Simulation summary

At the rev-vdW-DF2 level, AsSeCl (space group P21/m) shows a bulk modulus of 25 GPa.
At the DFT-r2SCAN level, Ni6Al5Si (space group Cmmm) shows a bulk modulus of 182 GPa.